Simulation summary

## 4H-SiC (P6_3mc, hexagonal), Co(Si), 4H polytype, charge -2, spin 3/2, on the hexagonal site of Si, about C3v symmetry, nucleus: Co with 4 C at 2.02 to 2.03 Å, part of the defect and with the most spin
PBEsol on HSE06 geometries results
remark: transition-metal guests' couplings missed their lab check; the orbital term is left out, and may be large
isotropic hyperfine coupling constant of ⁵⁹Co: -57.1 MHz
b(⁵⁹Co) (defined by A_∥ = a + 2b): -0.93 MHz